Simulation summary

Crystal  System  Theory  Remark  I<sub>IR</sub> per cell (E ⊥ surface) [km/mol]
alpha-cristobalite SiO<sub>2</sub> (101) surface carrying 4.9 × 10¹⁴ single silanols/cm²  band of the symmetric Si-Cl stretch of Cl bonded to Si (one mode per cell) at the reacting site after the step O-H* + Si(nPr)Cl3 → O-SiCl3* + C3H8, A<sub>cell</sub> = 1.6 nm²  r2SCAN+rVV10  not checked against measurements; the product may have lower forms; less sure, as it couples to atoms that were held  31